Calculated properties

## CaZrF6 (P21/m)
r²SCAN results
ρ: 4.24 g/cm^3
energy relative to competing phases: -5 meV per atom
E_coh: 5.78 eV atom⁻¹